When gaseous Ge(nPr)Cl3 is calculated with PBE0-D3(BJ), the R(Ge-C), central atom-ligand is 1.929 Å, the R(Ge-Cl), central atom-ligand is 2.135 Å, the intrinsic atomic orbital partial charge on the central germanium is 1.04 e and the net Bader charge on the Ge center is 1.84 e.